Computed values

Within r2SCAN+rVV10, CoSn2 (space group I4/mcm) is found to have a ρ of 9.16 g/cc, an energy relative to competing phases of 54 meV atom⁻¹, a cohesive energy (E_coh) of 3.92 eV per atom and a DOS at E_F of 0.29 per eV per atom.
Within r²SCAN, PbMgCdO4 (space group Imma) is found to have a ρ of 7.20 g/cc, an energy relative to competing phases of 2 meV atom⁻¹ and a cohesive energy (E_coh) of 4.07 eV per atom.
Within r²SCAN, stannite CuZn2InS4 (space group I-42m) is found to have a ρ of 4.46 g/cc, an energy relative to competing phases of 5 meV atom⁻¹ and a cohesive energy (E_coh) of 3.43 eV per atom.
Within r²SCAN, C14 ZrAl2 (space group P63/mmc) is found to have a ρ of 4.57 g/cc, a cohesive energy (E_coh) of 4.90 eV per atom and a DOS at E_F of 0.302 per eV per atom. In the lab, ZrAl2 (P63/mmc) shows a density of 4.561 g/cm³ (X-ray density).